DFT results

MACE-MPA-0 (machine-learned potential) run on monoclinic InZnPd10 (No. 12) finished: E_f = -0.26 eV/atom
DFT-PBEsol run on monoclinic BiTl2YSe3S (No. 6) finished: E_f = -0.91 eV/atom
DFT-HSE06 run on orthorhombic manganese diantimonide (MnSb2) (No. 58) (remark: doubtful: it relaxed to a cell whose proportions differ from the given one's by over 8%) finished: E_f = -0.11 eV/atom
SCAN run on tetragonal CuZr2Y (No. 99) finished: E_f = -0.10 eV/atom